DFT results

Compound & Case & Functional & Remark & Result \\
\hline
methylated a-SiO$_2$ (SiOCH model) with 2.8 Si-CH$_3$ and 1.4 OH per nm² & reaction O-[C4H12NSi]* + Hf(NMe2)4 → O-Hf(NMe2)3* + [C4H12NSi]NMe2 (Hf(NMe2)4 = tetrakis(dimethylamido)hafnium) at a full inhibitor layer of bis(dimethylamino)dimethylsilane (bound by SiMe2(NMe2)2 + H* → SiC4H12N* + C2H7N; 0.7 per nm²), 1.45 nm² supercell & r2SCAN+rVV10 & one patch of a glass that a learned potential made; the slab may have a lower form & reacting Si–N bond distance at the saddle point 2.36 Å; reacting Hf–O bond distance at the saddle point 3.01 Å; reacting Si–O bond distance at the saddle point 1.79 Å; reacting Hf–N bond distance at the saddle point 2.17 Å \\
clean W(110) & reaction SiH(NMe2)3 → SiH(NMe2)2* + NMe2* (SiH(NMe2)3 = tris(dimethylamino)silane) at a full inhibitor layer of (dimethylamino)trimethylsilane (bound by SiMe3(NMe2) → SiC5H14N* + ½ H2; 2.0 per nm²), 1.48 nm² supercell & r2SCAN+rVV10 & an unconfirmed saddle; other bonds change too; the inhibitors move aside, over an unknown barrier & reacting Si–N bond distance at the saddle point 2.90 Å; reacting Si–W bond distance at the saddle point 2.45 Å; reacting N–W bond distance at the saddle point 2.18 Å \\